* S substituting for Ru at the Σ3 (111)[1-10] symmetric tilt grain boundary in CsCl-type RuAl, one solute atom per 0.62 nm²: RPBE (remark: not checked against measurements; the fracture surfaces are metastable) Rice-Wang embrittlement energy per solute atom, signed negative for embrittlers and positive for cohesion enhancers, solute at its lowest-energy site on either fracture surface -2.64 eV
* Mo (bcc) grain boundary (Σ3, twist, (110) plane) with Mn solute, one solute atom per 0.84 nm²: r2SCAN (remark: only its sign was checked against measurements) Rice-Wang embrittlement energy per solute atom, signed negative for embrittlers and positive for cohesion enhancers, solute at its lowest-energy site on either fracture surface -0.54 eV, solute-induced change in work of separation, with the solute at its most stable site on either fracture surface -0.10 J/m²
* electron-impact fragmentation of SnO(OH)2 gas into the cation Sn(OH)2⁺ and the atomic anion O⁻: B2GP-PLYP-D3(BJ)//ωB97X-D3(BJ) (remark: not checked against measurements) 0 K thermochemical threshold energy 10.49 eV
* Ti(CH3CH(CH3)O)(CH3C(CH3)O) adsorbed on N/Ti-terminated TiN(100): rev-vdW-DF2 maximum C–O bond distance in the adsorbate 1.44 Å, Ti–C bond length in the adsorbate 2.40 Å
* O_i in amorphous InGaZnO4 generated with a cooling rate of 270 K/ps, charge -1, with O bonded to Ga at 1.87 Å, Zn at 1.99 Å, In at 2.25 Å: r2SCAN (remark: a learned potential made the glass) q_Bader of that O -1.16 e
* adsorbate-free Si(100) with buckled Si-Si dimers in a p(2×2) arrangement, Br atom (in Br3Ti; bonded to Ti, and to Si of the surface; one of 2 alike) of reacted TiBr4 (split into Br3Ti (on Si) and Br (on Si)), coverage 0.85 per nm²: PBEsol ΔSCF on r²SCAN+rVV10 geometries (remark: not checked against measurements; other products may be lower) Br 3d5/2 XPS chemical shift referenced to the Br atom bonded to Ti in the free TiBr4 molecule -1.23 eV
* fluorinated β-Ga2O3(010) with 11.6 F/nm², ligand transfer F* + Al(C2H5)3 → C2H5* + AlF(C2H5)2, which hands C2H5 to a top Ga atom (originally bonded to 3 F and 2 O), 1.37 nm² cell: HSE06-D3(BJ)//r²SCAN+rVV10 (remark: not checked against measurements; the surface is metastable, as it has a lower form) ΔE_rxn (separated reactants → separated products) -1.44 eV, reaction energy to the adsorbed products, referenced to the separated reactants, excluding desorption -3.14 eV, desorption energy (E_des) of the gas-phase product 1.70 eV
* HfSi2 (space group Cmcm), migration of a lattice Si atom into a neighboring V_Si site, 2.58 Å jump with fractional vector -0.5, 0, -0.5, from the 4c Si site whose nearest neighbor is Si at 2.58 Å to an equivalent one: PBEsol (remark: not checked against measurements) energy barrier Eb 0.68 eV
* Cl substituting for Zr in an isolated β-ZrNCl monolayer: rev-vdW-DF2 (remark: the same atoms are lower as another defect; such values missed their lab check) charge-state transition level (0/+1) referenced to the VBM 0.31 eV, donor ionization energy (0/+1) 1.60 eV, vacuum-referenced (+1/0) charge transition level -6.56 eV, acceptor ionization energy (-1/0) 0.55 eV, charge-state transition level (-1/0) under the CBM 1.36 eV, vacuum-referenced (0/-1) charge transition level -6.33 eV
* 2-atom Rh cluster on α-SiO2(101) (cristobalite) with a surface Cl density of 4.9 nm⁻², lowest form found, unreacted with the surface: r²SCAN+rVV10 (remark: this method missed its lab check; rests on an intact structure that is metastable against reacting with the surface; the flat form may be barely stable, or a saddle) energy released per atom when isolated adatoms aggregate into the cluster (positive if exothermic) 0.48 eV, dissociation energy for loss of one atom as an isolated adatom 0.95 eV, formation energy per atom relative to the bulk metal 3.87 eV, per-atom atomisation energy of the adsorbed cluster into gas-phase atoms, leaving the clean slab 1.92 eV
* indium zinc oxide (amorphous, 2 In per 1 Zn), O atom (of a hydroxyl; neighbours In at 2.14 Å (which has 6 O), In at 2.17 Å (6 O); H at 0.976 Å; 0.98 Å from the defect) at interstitial H (charge -1; as a hydroxyl; nearest metals In at 2.5 Å, In at 2.8 Å, In at 2.8 Å, In at 3.1 Å and In at 3.4 Å): HSE06 on r²SCAN geometries (remark: such values missed their lab check; a learned potential made the glass; metals trap two of the electrons, and in HSE06 such forms are almost never as stable as charge +1; includes a lasting rearrangement of the glass) ¹⁷O quadrupole coupling constant (C_Q) -5.73 MHz, EFG asymmetry parameter η 0.87
* gaseous B(OEt)2⁻, singlet, anion of: diethoxoboron: ωB97X-D3(BJ) charge on the B atom from Hirshfeld population analysis (HPA) -0.28 e, Hirshfeld charge on each ethoxo ligand -0.36 e